Simulation summary

Calculations on the band of the antisymmetric B-H stretch of BH2 bonded to two Si (one mode per cell) at the reacting site after the step B2H6(g) → BH3* + BH3(g) (at the two atoms of one dimer (bare Si and bare Si)) on (001) face of silicon (2×1 structure, rest of the surface covered with H) (2.4 nm² surface cell) with r2SCAN+rVV10 (remark: not checked against measurements; this method's intensities are noisy on Si and Ge, and weak ones by twofold or more; the product may have lower forms) yield an infrared intensity (per cell, field normal to the surface) of 0.2 km/mol.
With rev-vdW-DF2, we obtain for the band of the antisymmetric Si-O stretch of O bonded to two Si (one mode per cell) at the reacting site after the step O-H* + Si(nPr)Cl3 → O-SiCl3* + C3H8 on hydroxylated (101) face of α-cristobalite SiO2 with 4.9 OH nm⁻² present as single silanols (1.6 nm² surface cell) (remark: not checked against measurements; the product may have lower forms) an infrared intensity (per cell, field normal to the surface) of 320 km/mol.
Calculations on the band of the O-H stretch of hydrogen-bonded OH bonded to two Hf (the lower in wavenumber of 2 such; one mode per cell) at the reacting site before the step (O)2HfCl2* + H2O → (O)2HfCl(OH)* + HCl (earlier: HfCl4 binds at O-H and loses Cl as HCl, then the grafted group loses Cl as HCl to another O-H) on hydroxylated m-HfO2(-111) with 2.3 terminal and 2.3 bridging OH groups per nm² (1.3 nm² surface cell) with PBEsol (remark: not checked against measurements) yield an infrared intensity (per cell, field normal to the surface) of 33 km/mol.
Calculations on the band of the rock of CH3 bonded to N (the 3rd highest in wavenumber of 4 such; one mode per cell) at the reacting site after the step SiMe3(NMe2) → SiMe3* + NMe2* on bare AlN(10-10) (0.9 nm² surface cell) with PBEsol (remark: not checked against measurements; the product may have lower forms) yield an infrared intensity (per cell, field normal to the surface) of 0.0 km/mol.
Calculations on the band of the antisymmetric deformation of CH3 bonded to N (4 modes per cell) at the reacting site after the step N-H* + SiMe2(NMe2)2 → N-SiMe2(NMe2)* + HNMe2 on β-phase Si3N4 (0001) surface with areal densities of 6.0 NH2/nm² and 6.0 NH/nm² (1.5 nm² surface cell) with rev-vdW-DF2 (remark: not checked against measurements; the product may have lower forms) yield an infrared intensity (per cell, field normal to the surface) of 18 km/mol.
Calculations on the band of the bend of OH bonded to three Al (the lower in wavenumber of 2 such; 7 modes per cell) on hydroxylated α-Al2O3(0001) surface with 5.1 terminal and 5.1 bridging OH groups per nm² (1.4 nm² surface cell) with PBEsol (remark: not checked against measurements) yield an infrared intensity (per cell, field normal to the surface) of 10 km/mol.
Calculations on the band of the O-H stretch of OH bonded to two Zr (4 modes per cell) at the reacting site before the step O-H* + MoO2Cl2 → O-MoO2Cl* + HCl on hydroxylated m-ZrO2(-111) with 4.5 bridging OH/nm² (1.3 nm² surface cell) with PBEsol (remark: not checked against measurements) yield an infrared intensity (per cell, field normal to the surface) of 25 km/mol.
Calculations on the band of the Si-Cl stretch of Cl bonded to Si (mixed with the motion of the slab's own bonds; 4 modes per cell) on Si0.5Ge0.5(100)-(2×1), with one Cl on each dimer atom (1.2 nm² cell) with r2SCAN+rVV10 (remark: not checked against measurements; this method's intensities are noisy on Si and Ge, and weak ones by twofold or more; one random arrangement of the alloy) yield an infrared intensity (per cell, field normal to the surface) of 59 km/mol.
Calculations on the band of the bend of OH bonded to two Ga (the 3rd highest in wavenumber of 6 such; 2 modes per cell) on hydroxylated β-Ga2O3(010) surface with 5.8 terminal and 5.8 bridging OH groups per nm² (1.4 nm² surface cell) with PBEsol (remark: not checked against measurements; rough, from few k-points) yield an infrared intensity (per cell, summed over both in-plane directions) of 350 km/mol.